IrY2O6 [P2_1/c, #14]
functional: r2SCAN, with faces that a learned potential relaxed and DFT didn't
nanoparticle formation energy ΔEf at a size of 5 nm, using slab models relaxed only with a machine-learned interatomic potential: -2.365 eV/atom